First-principles data

r2SCAN gives Hf3Zr3Si3P2Se (Cmcm) a K0 of 115 GPa.
r2SCAN gives Li2Mg12InGaS16 (P4/mmm) a K0 of 75 GPa.
r2SCAN predicts that Zn5Ga10Ge5As6P14 (P1) has a K0 of 81 GPa.
LDA gives Ir2Sn4GeSi (P2_1) a K0 of 98 GPa.
r²SCAN+U predicts that molybdic oxide (MoO3) (P-42_1c) has a K0 of 35 GPa.
r²SCAN+rVV10 gives RbV3O8 (P2_1/m) a K0 of 39 GPa.
r2SCAN predicts that Zr2Ni3Pd3 (P3m1) has a K0 of 187 GPa.
r2SCAN predicts that TlBa2ReO6 (C2/m) has a K0 of 77 GPa.
r2SCAN gives NiIr3 (I4/mmm) a K0 of 330 GPa.
r2SCAN predicts that NaMg3Ga3Te8 (P-4) has a K0 of 32 GPa.
r2SCAN gives La4GeS2 (Cmcm) a K0 of 63 GPa.
r²SCAN+U+rVV10 predicts that MgVO2 (R-3m) has a K0 of 179 GPa.